DFT results

compound & system & method & net spin on the atom (in its Voronoi cell) [electrons] \\
\hline
m-HfO₂ & W_Hf-Zr_Hf associate, charge 0, spin 1, about C1 symmetry, nucleus: W with 7 O at 2.02 to 2.20 Å, part of the defect and with the most spin & DD-PBE0 on HSE06 geometries & 1.504 \\